r2SCAN predicts that ZrB2 in I41/amd has a formation energy of -1.00 eV per atom. Measurements on ZrB2 (P6/mmm) find a formation enthalpy of -1.13 eV/atom (single crystal, 298.15 K). r2SCAN+rVV10 predicts that Pd5TlAs in P4/mmm has a formation energy of -0.28 eV per atom. r2SCAN gives LiZr4C4O in I4/mmm a formation energy of -1.15 eV per atom. r2SCAN predicts that B3 Bi1 C3 Pd1 Sc2 in P3 has a formation energy of -0.45 eV per atom. optB86b-vdW predicts that (NH4)2PbBiTe2F3 in R3m has a formation energy of -0.88 eV per atom. r2SCAN predicts that Na1 O2 Ta1 in P6_3/mmc has a formation energy of -2.44 eV per atom. r2SCAN gives Tm2ReAl3 in P63/mmc a formation energy of -0.54 eV per atom. r2SCAN predicts that Au1 Mg1 Sb1 in I-4c2 has a formation energy of -0.35 eV per atom. r2SCAN gives Mo1 O4 Sn1 in P2_1/c a formation energy of -1.98 eV per atom. HSE06 gives Ca2 Hf2 O7 Sr1 in Cmc2_1 a formation energy of -3.37 eV per atom. r2SCAN gives K4 Mg1 P14 in P-1 a formation energy of -0.44 eV per atom. r2SCAN+D4 gives C1 Cl4 Cu1 Ga1 O1 in P-1 a formation energy of -1.04 eV per atom. r2SCAN+rVV10 gives O2 W1 in P6_3/mmc a formation energy of -2.09 eV per atom. Experimentally, O2 W1 (P21/c) has a formation enthalpy of -589.5 kJ/mol, or -2.037 eV/atom (298.15 K). r2SCAN predicts that Mg3 Pt4 Sc1 in Pmma has a formation energy of -1.02 eV per atom. HSE06 gives RbSnSb in P63mc a formation energy of -0.37 eV per atom. r2SCAN gives Be2SnSiP4 in I-4 a formation energy of -0.36 eV per atom. r2SCAN predicts that Ca4 In1 Ir1 in C2/c has a formation energy of -0.43 eV per atom. r2SCAN+rVV10 gives CdCl2-type CdBr2 a formation energy of -1.05 eV per atom. Measurements on it find a formation enthalpy of -316.2 kJ/mol (298 K). r2SCAN predicts that Ba1 Pd4 Sb3 in Cmcm has a formation energy of -0.66 eV per atom. r2SCAN+rVV10 gives CsDyS2 in R-3m a formation energy of -2.18 eV per atom. r2SCAN gives C2 Ga1 Hf4 In1 in P-6m2 a formation energy of -0.83 eV per atom. r2SCAN+rVV10 predicts that Bi1 Sb1 Zn1 in P4_12_12 has a formation energy of 0.05 eV per atom. optB86b-vdW gives Br1 Cs1 K8 in I4/mmm a formation energy of -0.35 eV per atom. HSE06 predicts that PbBi2MgTi2O9 in P3c1 has a formation energy of -2.16 eV per atom. PBEsol gives C2 Nb3 Se1 in P6_3/mmc a formation energy of -0.68 eV per atom. r2SCAN+U gives Hf1 Mn1 O3 in R-3 a formation energy of -3.10 eV per atom. r2SCAN gives ZrCdTl2 in P4/mmm a formation energy of -0.06 eV per atom. r2SCAN predicts that Li3Nb7Pd2 in P4/mmm has a formation energy of -0.13 eV per atom. HSE06 predicts that F1 Gd2 H1 O4 Te1 Y2 in I-4m2 has a formation energy of -3.12 eV per atom. r2SCAN predicts that B2 S1 Sc2 in P-6m2 has a formation energy of -1.31 eV per atom. r2SCAN gives BePO2N in Cm a formation energy of -2.04 eV per atom. r2SCAN predicts that Ba3 C6 Ni1 in P6_3/m has a formation energy of -0.14 eV per atom.